bcc Mo(110) / 7.2 Cl atoms per nm² / hcp Ru(0001) junction, from bottom to top, interface supercell of 14:15 surface cells, strain no more than 1.4%, close-packed rows 11° off those of the crystal before; r²SCAN (remark: an idealized interface; a lower structure may exist); net Bader charge per unit area of the Cl: -4.4 e/nm²
the fcc Cu(001) / 7 Cl atoms per nm² / fcc Cu(001) junction, listed from the bottom up, close-packed rows parallel; r²SCAN (remark: an idealized interface); net Bader charge per unit area of the Cl: -4.3 e/nm²
the CsCl-type NiAl(110) / 3.4 Cl atoms per nm² / CsCl-type NiAl(110) junction, listed from the bottom up, close-packed rows parallel; r²SCAN (remark: an idealized interface; a lower structure may exist); net Bader charge per unit area of the Cl: -2.8 e/nm²
the C54 TiSi2(001) / 11.9 Cl atoms per nm² / C54 TiSi2(001) junction, listed from the bottom up, close-packed rows parallel, with a the shortest axis and c the longest; r²SCAN (remark: an idealized interface; a lower structure may exist); net Bader charge per unit area of the Cl: -7.8 e/nm²
the bcc W(001) / 8.3 Cl atoms per nm² / bcc W(001) junction, listed from the bottom up, close-packed rows parallel; r²SCAN (remark: an idealized interface); net Bader charge per unit area of the Cl: -5.8 e/nm²
bcc-Mo(110)/Cl/bcc-Mo(110) with an interfacial Cl areal density of 7.1 nm⁻², sequence from the lowest layer up, close-packed atomic rows parallel to each other; r²SCAN (remark: an idealized interface); net Bader charge per unit area of the Cl: -5.3 e/nm²